HSE06 predicts that Ni<sub>6</sub>TaHf in No. 187 has a calculated band gap of 0.00 eV.